First-principles data

At the DFT-r2SCAN level, a substitutional phosphorus impurity at the carbon site (PC) in Nb3AlCN3 in Pmm2, no. 25 (1 in 4) shows an electronic density of states near the Fermi level (within about 0.4 eV) of 0.327 states/eV per atom.
At the AM05 level, wurtzite aluminum phosphide in P6_3mc, no. 186 shows a volume per atom of 20.8 Å^3/atom.
According to SevenNet-0 (machine-learned potential), neutral oxygen at an interstitial site (O_i) in YbSi in Cmcm, no. 63 (32-atom cell, Si-rich) has an energy of formation of -4.53 eV.
According to DFT-r2SCAN, the (100) face of Ca3H2I4 in I4/mmm, no. 139 (8.9 Å film) has a calculated energy band gap of 3.75 eV.
According to DFT-PBEsol, zircon-type scandium phosphate in I4_1/amd, no. 141 has a ΔH_f of -3.03 eV atom⁻¹.
According to DFT (LDA), a two-dimensional crystal of GST124 (GeSb2Te4) in R3m, no. 160 (1 layer) (remark: doubtful) has a CBM depth below vacuum of 4.35 eV.
At the DFT-r2SCAN level, ordered Ga0.75Al0.25As in P-42m, no. 111 (under -1.2% of biaxial strain in the (001) plane) shows a unit cell dimension a of 5.612 Å and a c lattice constant of 5.721 Å.
At the PBE+D3(BJ) level, ordered Hf0.5Ti0.5VZn6 in I4/mmm, no. 139 shows a volume per atom of 14.2 Å^3/atom.
According to DFT-PBE, Fe2TaVO8 in Amm2, no. 38 has a maximum spin magnetic moment on a single atom of 4.003 μB and a ΔE_mix vs. Cmcm FeVO4 and Cmcm FeTaO4 of 6.170 meV/atom.
At the MACE-MPA-0 (machine-learned potential) level, a substitutional tantalum impurity at the tungsten site (TaW) in NbWSe3Te in P3m1, no. 156 (1 in 4) (remark: doubtful: it includes the strain energy of another functional's geometry) shows an energy of substitution of -0.94 eV.
At the WC level, the (100) face of TiMo5 in P2/m, no. 10 (5.5 Å film) shows a work function φ of 3.42 eV.
At the DFT-PBE level, the (010) surface of MoAg in P21/m (6.1 Å film) shows an electronic density of states near the Fermi level (within about 0.2 eV) of 0.840 states/eV per atom.